Computed values

Crystal; Space group; Theory; Calculated bandgap [eV]
GaIn2P3; Imm2; revPBE; 0.8